Simulation summary

Calculations on an O atom (neighbours Ga at 1.84 Å (which has 3 O), Ga at 1.88 Å (4 O), Zn at 2.06 Å (4 O); 2.85 Å from the defect) at an O vacancy (charge +1; the missing O was bonded to 1 Ga and 2 Zn; nearest metals Ga at 1.8 Å, Zn at 2.0 Å, Zn at 2.2 Å, Zn at 3.0 Å and Ga at 3.6 Å) in InGaZnO4 (amorphous, low density, 5.24 g/cm³) with LAK on r²SCAN geometries (remark: not checked against measurements; a learned potential made the glass; this form is never the stable one in HSE06) yield a ¹⁷O isotropic hyperfine coupling constant of -58.2 MHz, a smallest-magnitude principal value of the ¹⁷O hyperfine tensor of -51.8 MHz, an oxygen-17 principal hyperfine parameter A of intermediate magnitude of -51.9 MHz and a largest-magnitude ¹⁷O A-tensor principal component of -70.8 MHz.

Calculations on an O atom (neighbours Ga at 1.84 Å (which has 5 O), In at 2.08 Å (6 O), In at 2.25 Å (6 O); 2.83 Å from the defect) at interstitial H (charge 0; as H on metal; nearest metals In at 2.1 Å, Ga at 2.7 Å, In at 2.8 Å, In at 3.2 Å and Ga at 3.2 Å) in amorphous In-Ga oxide (In:Ga = 2:1) with HSE06 on r²SCAN geometries (remark: a learned potential made the glass; the structure isn't a minimum in HSE06; this form is never the stable one in HSE06) yield a ¹⁷O isotropic hyperfine coupling constant of -11.1 MHz, a smallest-magnitude principal value of the ¹⁷O hyperfine tensor of -4.4 MHz, an oxygen-17 principal hyperfine parameter A of intermediate magnitude of -4.5 MHz and a largest-magnitude ¹⁷O A-tensor principal component of -24.3 MHz.

Calculations on an O atom (neighbours Ga at 1.85 Å (which has 4 O), Zn at 1.93 Å (4 O), Zn at 1.95 Å (3 O); 3.22 Å from the defect) at an O vacancy (charge +1; the missing O was bonded to 4 Zn; nearest metals Zn at 1.8 Å, Zn at 1.9 Å, Zn at 2.0 Å, Zn at 2.3 Å and Ga at 3.5 Å) in amorphous phase of In-Ga-Zn-O with 1:1:4 cation stoichiometry with HSE06 on r²SCAN geometries (remark: not checked against measurements; a learned potential made the glass; this form is never the stable one in HSE06) yield a ¹⁷O isotropic hyperfine coupling constant of -14.8 MHz, a smallest-magnitude principal value of the ¹⁷O hyperfine tensor of -5.2 MHz, an oxygen-17 principal hyperfine parameter A of intermediate magnitude of -5.3 MHz and a largest-magnitude ¹⁷O A-tensor principal component of -33.8 MHz.

Calculations on an O atom (neighbours Zn at 2.00 Å (which has 4 O), In at 2.12 Å (5 O), In at 2.16 Å (4 O), Zn at 2.49 Å (5 O); 2.7 Å from the defect) at an O vacancy (charge +1; the missing O was bonded to 3 In and 1 Zn; nearest metals Zn at 1.7 Å, In at 2.1 Å, In at 2.4 Å, In at 2.7 Å and In at 3.4 Å) in amorphous phase of In-Ga-Zn-O with 3:1:2 cation stoichiometry with r2SCAN (remark: not checked against measurements; a learned potential made the glass; it may ionize in a larger cell; this form is never the stable one in HSE06) yield a ¹⁷O isotropic hyperfine coupling constant of -57.6 MHz, a smallest-magnitude principal value of the ¹⁷O hyperfine tensor of -41.5 MHz, an oxygen-17 principal hyperfine parameter A of intermediate magnitude of -41.7 MHz and a largest-magnitude ¹⁷O A-tensor principal component of -89.6 MHz.

Calculations on an O atom (neighbours Ga at 1.84 Å (which has 3 O), Ga at 1.91 Å (4 O), In at 2.27 Å (6 O); 2.16 Å from the defect) at an O vacancy (charge +1; the missing O was bonded to 1 In and 2 Ga; nearest metals Ga at 1.7 Å, Ga at 2.2 Å, In at 2.2 Å, In at 3.2 Å and Ga at 3.2 Å) in amorphous In-Ga oxide (In:Ga = 3:1) with HSE06 on r²SCAN geometries (remark: not checked against measurements; a learned potential made the glass; this form is never the stable one in HSE06) yield a ¹⁷O isotropic hyperfine coupling constant of -53.4 MHz, a smallest-magnitude principal value of the ¹⁷O hyperfine tensor of -40.5 MHz, an oxygen-17 principal hyperfine parameter A of intermediate magnitude of -41.1 MHz and a largest-magnitude ¹⁷O A-tensor principal component of -78.5 MHz.

With r2SCAN, we obtain for an O atom (neighbours Ga at 1.85 Å (which has 3 O), Ga at 1.89 Å (4 O), Zn at 1.93 Å (4 O); 3.13 Å from the defect) at an O vacancy (charge +1; the missing O was bonded to 2 Ga and 1 Zn; nearest metals Ga at 1.9 Å, Ga at 1.9 Å, Ga at 3.5 Å, Ga at 3.6 Å and Zn at 3.6 Å) in amorphous Ga-Zn oxide (Ga:Zn = 1:1) (remark: not checked against measurements; a learned potential made the glass; the structure isn't a minimum in HSE06; this form is never the stable one in HSE06) a ¹⁷O isotropic hyperfine coupling constant of -40.8 MHz, a smallest-magnitude principal value of the ¹⁷O hyperfine tensor of -28.7 MHz, an oxygen-17 principal hyperfine parameter A of intermediate magnitude of -29.0 MHz and a largest-magnitude ¹⁷O A-tensor principal component of -64.6 MHz.

Calculations on an O atom (neighbours Ga at 1.92 Å (which has 5 O), Zn at 1.94 Å (5 O), In at 2.28 Å (5 O), In at 2.29 Å (5 O); 2.97 Å from the defect) at an O vacancy (charge +1; the missing O was bonded to 3 In; nearest metals In at 2.0 Å, In at 2.2 Å, In at 2.8 Å, Ga at 3.3 Å and Ga at 3.9 Å) in amorphous phase of In-Ga-Zn-O with 1:2:1 cation stoichiometry with LAK on r²SCAN geometries (remark: not checked against measurements; a learned potential made the glass; this form is never the stable one in HSE06) yield a ¹⁷O isotropic hyperfine coupling constant of -87.0 MHz, a smallest-magnitude principal value of the ¹⁷O hyperfine tensor of -73.0 MHz, an oxygen-17 principal hyperfine parameter A of intermediate magnitude of -74.0 MHz and a largest-magnitude ¹⁷O A-tensor principal component of -115 MHz.

Calculations on an O atom (neighbours Zn at 1.90 Å (which has 3 O), Ga at 1.92 Å (4 O), Zn at 2.02 Å (4 O); 2.32 Å from the defect) at an O vacancy (charge +1; the missing O was bonded to 1 Ga and 3 Zn; nearest metals Ga at 1.6 Å, Zn at 2.0 Å, Zn at 2.0 Å, Zn at 2.6 Å and Zn at 3.5 Å) in amorphous In-Ga-Zn oxide (In:Ga:Zn = 1:3:6) with r2SCAN (remark: not checked against measurements; a learned potential made the glass; this form is never the stable one in HSE06) yield a ¹⁷O isotropic hyperfine coupling constant of -49.3 MHz, a smallest-magnitude principal value of the ¹⁷O hyperfine tensor of -38.5 MHz, an oxygen-17 principal hyperfine parameter A of intermediate magnitude of -38.8 MHz and a largest-magnitude ¹⁷O A-tensor principal component of -70.6 MHz.

Calculations on an O atom (neighbours Zn at 1.94 Å (which has 4 O), Zn at 1.95 Å (4 O), Zn at 2.01 Å (4 O), Zn at 2.03 Å (4 O); 2.41 Å from the defect) at interstitial H (charge 0; as H on metal; nearest metals Zn at 1.7 Å, Zn at 1.7 Å, Zn at 2.5 Å, Zn at 2.9 Å and Zn at 3.0 Å) in amorphous In-Zn-O with In:Zn = 1:5 with r2SCAN (remark: a learned potential made the glass; the structure isn't a minimum in HSE06; this form is never the stable one in HSE06) yield a ¹⁷O isotropic hyperfine coupling constant of -26.7 MHz, a smallest-magnitude principal value of the ¹⁷O hyperfine tensor of -8.8 MHz, an oxygen-17 principal hyperfine parameter A of intermediate magnitude of -9.0 MHz and a largest-magnitude ¹⁷O A-tensor principal component of -62.2 MHz.

Calculations on an O atom (neighbours Ga at 1.87 Å (which has 3 O), In at 2.17 Å (6 O), In at 2.21 Å (6 O); 2.49 Å from the defect) at an O vacancy (charge +1; the missing O was bonded to 1 In and 2 Ga; nearest metals Ga at 1.8 Å, Ga at 2.0 Å, In at 2.3 Å, In at 3.3 Å and Ga at 3.5 Å) in amorphous In-Ga-O with In:Ga = 1:2 with r2SCAN (remark: not checked against measurements; a learned potential made the glass; it may ionize in a larger cell; this form is never the stable one in HSE06) yield a ¹⁷O isotropic hyperfine coupling constant of -87.0 MHz, a smallest-magnitude principal value of the ¹⁷O hyperfine tensor of -74.0 MHz, an oxygen-17 principal hyperfine parameter A of intermediate magnitude of -74.0 MHz and a largest-magnitude ¹⁷O A-tensor principal component of -114 MHz.

With LAK on r²SCAN geometries, we obtain for an O atom (neighbours Ga at 1.81 Å (which has 3 O), In at 2.07 Å (5 O), In at 2.16 Å (5 O); 2.71 Å from the defect) at an O vacancy (charge +1; the missing O was bonded to 1 In and 2 Ga; nearest metals Ga at 1.8 Å, In at 2.3 Å, Ga at 3.0 Å, Zn at 3.1 Å and Ga at 3.4 Å) in amorphous phase of In-Ga-Zn-O with 1:1:2 cation stoichiometry (remark: not checked against measurements; a learned potential made the glass; it may ionize in a larger cell; this form is never the stable one in HSE06) a ¹⁷O isotropic hyperfine coupling constant of -102 MHz, a smallest-magnitude principal value of the ¹⁷O hyperfine tensor of -90.0 MHz, an oxygen-17 principal hyperfine parameter A of intermediate magnitude of -90.0 MHz and a largest-magnitude ¹⁷O A-tensor principal component of -125 MHz.

With r2SCAN, we obtain for an O atom (neighbours Ga at 1.86 Å (which has 5 O), In at 2.14 Å (5 O); H at 0.994 Å; 0.99 Å from the defect) at interstitial H (charge 0; as a hydroxyl; nearest metals Ga at 2.1 Å, Ga at 2.4 Å, In at 2.7 Å, Ga at 2.7 Å and Ga at 3.3 Å) in amorphous In-Ga-O with In:Ga = 1:5 (remark: not checked against measurements; a learned potential made the glass; this form is never the stable one in HSE06) a ¹⁷O isotropic hyperfine coupling constant of -84.0 MHz, a smallest-magnitude principal value of the ¹⁷O hyperfine tensor of -71.0 MHz, an oxygen-17 principal hyperfine parameter A of intermediate magnitude of -71.0 MHz and a largest-magnitude ¹⁷O A-tensor principal component of -110 MHz.

With r2SCAN, we obtain for an O atom (neighbours Zn at 1.94 Å (which has 4 O), Zn at 1.97 Å (4 O), In at 2.19 Å (5 O), In at 2.32 Å (6 O); 2.53 Å from the defect) at an O vacancy holding two H (charge +1; as two H on metals; the missing O was bonded to 1 In, 1 Ga and 2 Zn; nearest metals In at 1.8 Å, Zn at 2.2 Å, Zn at 2.2 Å, Ga at 2.3 Å and Zn at 3.5 Å) in amorphous phase of In-Ga-Zn-O with 2:1:1 cation stoichiometry (remark: a learned potential made the glass; the structure isn't a minimum in HSE06; this form is never the stable one in HSE06) a ¹⁷O isotropic hyperfine coupling constant of -28.6 MHz, a smallest-magnitude principal value of the ¹⁷O hyperfine tensor of -4.8 MHz, an oxygen-17 principal hyperfine parameter A of intermediate magnitude of -5.3 MHz and a largest-magnitude ¹⁷O A-tensor principal component of -75.7 MHz.

With LAK on r²SCAN geometries, we obtain for an O atom (neighbours Ga at 1.86 Å (which has 3 O), Zn at 1.98 Å (4 O), Zn at 2.08 Å (4 O), Zn at 2.17 Å (4 O); 3.55 Å from the defect) at an O vacancy holding one H (charge 0; as H on metal; the missing O was bonded to 4 Zn; nearest metals Zn at 1.7 Å, Zn at 2.0 Å, Zn at 2.3 Å, Zn at 2.7 Å and Zn at 3.2 Å) in amorphous Ga-Zn-O with Ga:Zn = 1:2 (remark: not checked against measurements; a learned potential made the glass; it may ionize in a larger cell; this form is never the stable one in HSE06) a ¹⁷O isotropic hyperfine coupling constant of -54.8 MHz, a smallest-magnitude principal value of the ¹⁷O hyperfine tensor of -42.6 MHz, an oxygen-17 principal hyperfine parameter A of intermediate magnitude of -43.0 MHz and a largest-magnitude ¹⁷O A-tensor principal component of -78.8 MHz.

Calculations on an O atom (neighbours Ga at 1.90 Å (which has 5 O), Ga at 2.00 Å (5 O), Ga at 2.09 Å (5 O), Ga at 2.16 Å (4 O); 2.52 Å from the defect) at an O vacancy holding one H (charge 0; as H on metal; the missing O was bonded to 3 Ga; nearest metals Ga at 1.9 Å, Ga at 2.0 Å, Ga at 2.4 Å, Ga at 3.4 Å and Ga at 3.6 Å) in amorphous Ga2O3 with HSE06 on r²SCAN geometries (remark: not checked against measurements; a learned potential made the glass; it may ionize in a larger cell; this form is never the stable one in HSE06) yield a ¹⁷O isotropic hyperfine coupling constant of -79.0 MHz, a smallest-magnitude principal value of the ¹⁷O hyperfine tensor of -70.5 MHz, an oxygen-17 principal hyperfine parameter A of intermediate magnitude of -70.7 MHz and a largest-magnitude ¹⁷O A-tensor principal component of -95.8 MHz.

Calculations on an O atom (neighbours Ga at 1.84 Å (which has 3 O), Zn at 2.00 Å (4 O), In at 2.40 Å (5 O), In at 2.46 Å (6 O); 2.54 Å from the defect) at an O vacancy (charge +1; the missing O was bonded to 1 Ga and 3 Zn; nearest metals Ga at 1.8 Å, Zn at 1.9 Å, Zn at 2.4 Å, Zn at 2.4 Å and Zn at 3.3 Å) in amorphous phase of In-Ga-Zn-O with 2:1:3 cation stoichiometry with HSE06 on r²SCAN geometries (remark: not checked against measurements; a learned potential made the glass; it may ionize in a larger cell; this form is never the stable one in HSE06) yield a ¹⁷O isotropic hyperfine coupling constant of -37.1 MHz, a smallest-magnitude principal value of the ¹⁷O hyperfine tensor of -26.5 MHz, an oxygen-17 principal hyperfine parameter A of intermediate magnitude of -26.9 MHz and a largest-magnitude ¹⁷O A-tensor principal component of -58.0 MHz.

Calculations on an O atom (neighbours Ga at 1.87 Å (which has 3 O), Zn at 2.00 Å (4 O), Zn at 2.04 Å (4 O), Zn at 2.36 Å (4 O); 2.7 Å from the defect) at an O vacancy holding one H (charge 0; as H on metal; the missing O was bonded to 1 Ga and 2 Zn; nearest metals Zn at 1.8 Å, Zn at 2.1 Å, Zn at 2.7 Å, Zn at 2.8 Å and Ga at 2.8 Å) in amorphous Ga-Zn-O with Ga:Zn = 1:5 with r2SCAN (remark: not checked against measurements; a learned potential made the glass; the structure isn't a minimum in HSE06; this form is never the stable one in HSE06) yield a ¹⁷O isotropic hyperfine coupling constant of -84.0 MHz, a smallest-magnitude principal value of the ¹⁷O hyperfine tensor of -61.0 MHz, an oxygen-17 principal hyperfine parameter A of intermediate magnitude of -62.0 MHz and a largest-magnitude ¹⁷O A-tensor principal component of -129 MHz.

Calculations on an O atom (neighbours Ga at 1.81 Å (which has 4 O), Ga at 1.81 Å (3 O), Zn at 1.97 Å (4 O); 3.06 Å from the defect) at an O vacancy holding one H (charge 0; as H on metal; the missing O was bonded to 2 Ga and 1 Zn; nearest metals Ga at 1.8 Å, Ga at 1.9 Å, Zn at 2.6 Å, Ga at 3.5 Å and Zn at 3.6 Å) in amorphous In-Ga-Zn oxide (In:Ga:Zn = 1:3:2) with HSE06 on r²SCAN geometries (remark: not checked against measurements; a learned potential made the glass; this form is never the stable one in HSE06) yield a ¹⁷O isotropic hyperfine coupling constant of -73.0 MHz, a smallest-magnitude principal value of the ¹⁷O hyperfine tensor of -60.0 MHz, an oxygen-17 principal hyperfine parameter A of intermediate magnitude of -61.0 MHz and a largest-magnitude ¹⁷O A-tensor principal component of -98.0 MHz.

Calculations on an O atom (neighbours Ga at 1.83 Å (which has 3 O), Zn at 1.98 Å (4 O), In at 2.17 Å (6 O); 3.24 Å from the defect) at an O vacancy (charge +1; the missing O was bonded to 2 In and 2 Ga; nearest metals Ga at 1.8 Å, Ga at 1.9 Å, In at 2.2 Å, In at 2.4 Å and Ga at 3.5 Å) in amorphous phase of In-Ga-Zn-O with 3:2:1 cation stoichiometry with HSE06 on r²SCAN geometries (remark: not checked against measurements; a learned potential made the glass; this form is never the stable one in HSE06) yield a ¹⁷O isotropic hyperfine coupling constant of -31.2 MHz, a smallest-magnitude principal value of the ¹⁷O hyperfine tensor of -18.6 MHz, an oxygen-17 principal hyperfine parameter A of intermediate magnitude of -19.0 MHz and a largest-magnitude ¹⁷O A-tensor principal component of -56.2 MHz.

With HSE06 on r²SCAN geometries, we obtain for an O atom (neighbours Ga at 1.83 Å (which has 3 O), Ga at 1.90 Å (4 O), In at 2.48 Å (6 O); 3.06 Å from the defect) at an O vacancy holding one H (charge 0; as H on metal; the missing O was bonded to 1 In and 2 Ga; nearest metals Ga at 1.8 Å, Ga at 1.9 Å, In at 2.2 Å, Ga at 3.5 Å and Ga at 3.8 Å) in amorphous In-Ga-Zn oxide (In:Ga:Zn = 2:3:1) (remark: not checked against measurements; a learned potential made the glass; this form is never the stable one in HSE06) a ¹⁷O isotropic hyperfine coupling constant of -33.1 MHz, a smallest-magnitude principal value of the ¹⁷O hyperfine tensor of -17.7 MHz, an oxygen-17 principal hyperfine parameter A of intermediate magnitude of -18.5 MHz and a largest-magnitude ¹⁷O A-tensor principal component of -63.2 MHz.

With LAK on r²SCAN geometries, we obtain for an O atom (neighbours Zn at 1.86 Å (which has 4 O), Zn at 1.88 Å (3 O), Zn at 1.94 Å (4 O); 3.07 Å from the defect) at an O vacancy (charge +1; the missing O was bonded to 4 Zn; nearest metals Zn at 1.7 Å, Zn at 2.0 Å, Zn at 2.4 Å, Zn at 2.5 Å and Zn at 3.4 Å) in amorphous In-Zn-O with In:Zn = 1:3 (remark: not checked against measurements; a learned potential made the glass; this form is never the stable one in HSE06) a ¹⁷O isotropic hyperfine coupling constant of -46.9 MHz, a smallest-magnitude principal value of the ¹⁷O hyperfine tensor of -36.4 MHz, an oxygen-17 principal hyperfine parameter A of intermediate magnitude of -36.7 MHz and a largest-magnitude ¹⁷O A-tensor principal component of -67.7 MHz.

With HSE06 on r²SCAN geometries, we obtain for an O atom (neighbours Ga at 1.89 Å (which has 3 O), Zn at 2.04 Å (4 O), In at 2.13 Å (4 O), In at 2.46 Å (6 O); 2.41 Å from the defect) at an O vacancy (charge +1; the missing O was bonded to 1 In, 1 Ga and 1 Zn; nearest metals Ga at 1.8 Å, Zn at 1.9 Å, In at 2.4 Å, Zn at 3.3 Å and Zn at 3.4 Å) in amorphous In-Ga-Zn oxide (In:Ga:Zn = 2:1:2) (remark: not checked against measurements; a learned potential made the glass; this form is never the stable one in HSE06) a ¹⁷O isotropic hyperfine coupling constant of -38.1 MHz, a smallest-magnitude principal value of the ¹⁷O hyperfine tensor of -26.0 MHz, an oxygen-17 principal hyperfine parameter A of intermediate magnitude of -26.1 MHz and a largest-magnitude ¹⁷O A-tensor principal component of -62.3 MHz.

Calculations on an O atom (neighbours Ga at 1.94 Å (which has 4 O), Ga at 2.00 Å (4 O), Ga at 2.01 Å (4 O); 1.81 Å from the defect) at an O vacancy (charge +1; the missing O was bonded to 3 Ga; nearest metals Ga at 1.8 Å, Ga at 2.0 Å, Ga at 2.2 Å, Zn at 2.9 Å and Ga at 2.9 Å) in amorphous phase of In-Ga-Zn-O with 1:4:1 cation stoichiometry with LAK on r²SCAN geometries (remark: not checked against measurements; a learned potential made the glass; it may ionize in a larger cell; this form is never the stable one in HSE06) yield a ¹⁷O isotropic hyperfine coupling constant of -114 MHz, a smallest-magnitude principal value of the ¹⁷O hyperfine tensor of -107 MHz, an oxygen-17 principal hyperfine parameter A of intermediate magnitude of -107 MHz and a largest-magnitude ¹⁷O A-tensor principal component of -127 MHz.

Calculations on an O atom (neighbours Ga at 1.92 Å (which has 5 O), In at 2.12 Å (5 O), In at 2.21 Å (6 O), In at 2.44 Å (4 O); 2.79 Å from the defect) at an O vacancy (charge +1; the missing O was bonded to 2 In and 1 Ga; nearest metals In at 2.1 Å, In at 2.3 Å, Ga at 3.3 Å, In at 3.4 Å and In at 3.6 Å) in amorphous In-Ga-O with In:Ga = 1:1 with r2SCAN (remark: not checked against measurements; a learned potential made the glass; it may ionize in a larger cell; this form is never the stable one in HSE06) yield a ¹⁷O isotropic hyperfine coupling constant of -140 MHz, a smallest-magnitude principal value of the ¹⁷O hyperfine tensor of -131 MHz, an oxygen-17 principal hyperfine parameter A of intermediate magnitude of -132 MHz and a largest-magnitude ¹⁷O A-tensor principal component of -156 MHz.